Task: estimate the transition-state theory on rev-vdW-DF2//r2SCAN+rVV10 result for the etch step (*O)2SiF2 + H2S(g) → (*O)SiF2(SH) + *OH (H2S breaking the Si-O back bond; once the site has reacted with 1 HF) on (101)-oriented α-cristobalite SiO2 with 4.9 single surface silanol groups per square nanometer (periodic slab with a lateral area of 1.63 nm²) (remark: r2SCAN+rVV10 missed its lab check on barriers; a higher saddle may lie on the way).
Answer: log10 of the rate of passage through the TS in s⁻¹ per free site from the gas-phase reactant at 1 Torr and 25 °C -18.0, log10 of the rate of passage through the TS in s⁻¹ per free site from the gas-phase reactant at 1 Torr and 250 °C -9.6, log10 of the rate of passage through the TS in s⁻¹ per free site from the gas-phase reactant at 1 Torr and 600 °C -4.9, log₁₀[k(25 °C)/s⁻¹] for reaction from the adsorbed complex -15.3, log₁₀[k(250 °C)/s⁻¹] for reaction from the adsorbed complex -3.9 and log₁₀[k(600 °C)/s⁻¹] for reaction from the adsorbed complex 2.2